DFT results

We ran DFT (r2SCAN) on the nickel indium silicide Ni₂InSi (space group P6₃/mmc) and found that its Bader volume averaged over Ni sites is 12.7 Å3, its Bader volume averaged over In sites is 16.1 Å3 and its Bader volume averaged over Si sites is 13.3 Å3.

We ran DFT (r2SCAN) on CuGaSn (space group R-3m) and found that its Bader volume averaged over Cu sites is 15.3 Å3, its Bader volume averaged over Ga sites is 17.9 Å3 and its Bader volume averaged over Sn sites is 23.7 Å3.

We ran DFT (r2SCAN) on Ca3RhAg2 (space group Cmmm) and found that its unscreened free-electron (Drude) plasma energy is 4.22 eV, its lowest of the three principal unscreened plasma energies is 4.14 eV, its ħω of the lowest plasmon is 8.14 eV, its plasmonic quality factor −ε_1/ε_2 at 633 nm is 1.1, its solar-weighted absorptance of an optically thick sample is 29 % and its VLT (10 nm film) is 43 %.

We ran DFT (r2SCAN) on Hf₃Ru₃GeSi₂ (space group P6̄2m) and found that its Bader volume averaged over Hf sites is 13.0 Å3, its Bader volume averaged over Ru sites is 18.4 Å3, its Bader volume averaged over Ge sites is 14.0 Å3 and its Bader volume averaged over Si sites is 16.9 Å3.

When the cesium strontium ytterbium antimonide Cs₂SrYbSb₂ (space group P4̄m2) is calculated with r²SCAN+rVV10, the occupied Sb 5s band center relative to the valence band maximum is -8.97 eV, the 5p orbital population per Sb atom (occupied states) is 4.5 and the occupied Sb 5p band center relative to the valence band maximum is -2.10 eV.

We ran r²SCAN+rVV10 on Rb₃Cd₂Cl₄F₃ (space group Imm2) and found that its 2p orbital population per F atom (occupied states) is 5.8 and its occupied F 2p band center relative to the valence band maximum is -1.88 eV.

When intermetallic Mg₂AgGaAl (space group P2₁/m) is calculated with DFT (r2SCAN), the elastic tensor component C44 is 43.1 GPa, the elastic tensor component C55 is 6.4 GPa, the elastic tensor component C66 is 23.8 GPa, the elastic tensor component C15 is -8.0 GPa, the elastic tensor component C25 is 4.5 GPa and the elastic tensor component C35 is 9.1 GPa.

When Sr₄Se₃S (space group R3̄m) is calculated with r²SCAN+rVV10, the n-type DOS effective mass is 0.99 m0, the effective conduction band density of states (300 K) is 2.5e+19 cm⁻³, the energy separation to the next conduction band is 0.87 eV, the hole effective mass is 0.91 m0, the m_h* (DOS) is 1.4 m0 and the effective density of states in the valence band at 300 K is 4.3e+19 cm⁻³.

When Rh2SiSb (space group P21/m) is calculated with DFT (r2SCAN), the N(E_F) with SOC is 0.17 per eV per atom.

We ran DFT (r2SCAN) on yttrium dodecaboride (space group Fm3̄m) and found that its elastic tensor component C11 is 443 GPa, its elastic tensor component C12 is 114 GPa and its elastic tensor component C44 is 250 GPa.

When Nb3Au (space group Pm-3n) is calculated with DFT (r2SCAN), the N(E_F) is 1.39 per eV per atom.

We ran DFT (r2SCAN) on Ni3Ir (space group Pm-3m) and found that its Curie point is 746 K, its mean-field transition temperature T_MF is 980 K, its paramagnetic Curie–Weiss temperature is 959 K and its magnon bandwidth W is 1180 meV.

We ran r²SCAN+U on vanadium sesquioxide (space group P1̄) and found that its electron effective mass at 14° from [011] is 3.2 m0, its electron effective mass at 23° from [101] is 9.7 m0 and its electron effective mass at 12° from [110] is 32 m0.

We ran r²SCAN+rVV10 on the gadolinium aluminum chloride GdAlCl₆ (space group C2) and found that its calculated E_g is 3.97 eV.

We ran DFT (r2SCAN) on LaIrAl (space group Pbcm) and found that its lightness (L*) is 79, its colour parameter a* is -2, its b* is 6 and its CIE 1976 a,b chroma is 6.

We ran r²SCAN+U+rVV10 on Cs3CoCl5 (space group I4/mcm) and found that its n-type DOS effective mass is 10 m0, its effective conduction band density of states (300 K) is 8.3e+20 cm⁻³, its spacing of the two lowest conduction bands in the spin channel of the CBM is 0.00 eV, its energy distance to the bottom of the conduction band of opposite spin is 1.58 eV, its hole effective mass is 4.5 m0 and its m_h* (DOS) is 4.8 m0.

We ran r²SCAN+U on Ba2CaMnV2F14 (space group C2/c) and found that its calculated E_g is 1.86 eV.

When LaRu2SiAs (space group I4mm) is calculated with DFT (r2SCAN), the magnitude of the Ru quadrupole coupling constant is 28.5 MHz, the frequency of the uppermost Ru NQR line is 8.27 MHz, the silicon electric field gradient (V_zz) is 4.59 ×10²¹ V/m², the Si quadrupolar asymmetry parameter η_Q is 0.00, the arsenic electric field gradient (V_zz) is 6.38 ×10²¹ V/m² and the As quadrupolar asymmetry parameter η_Q is 0.00.

We ran DFT (r2SCAN) on the zirconium iridium silicide Zr₂Ir₃Si (space group R3̄m) and found that its volume-specific absorption cross-section σ_abs/V of a small sphere in H₂O (400–700 nm) is 14 μm²/μm³ and its volume-specific absorption cross-section σ_abs/V of a small sphere in H₂O (700–1350 nm) is 4.4 μm²/μm³.

When intermetallic MgAg₇In₂Sn₂ (space group I4/mmm) is calculated with DFT (r2SCAN), the product of resistivity and electron mean free path along the least favourable axis is 21.5 ×10⁻¹⁶ Ω m².

We ran r²SCAN+rVV10 on C₁₃H₁₀NO₂P (space group C2) and found that its elastic tensor component C46 is 2.6 GPa.

We ran DFT (r2SCAN) on intermetallic Sc₃MgRu₂ (space group P4/mmm) and found that its average interband dielectric loss factor ε″ over the 800–2500 nm band is 27.

When Ca2Pd4SnSi3 (space group P-4m2) is calculated with DFT (r2SCAN), the calculated E_g is 0.00 eV.

When intermetallic YIn₂Ga (space group P4/mmm) is calculated with DFT (r2SCAN), the real dielectric function ε_1(633 nm) is -13 and the imaginary part of the dielectric function at 633 nm is 29.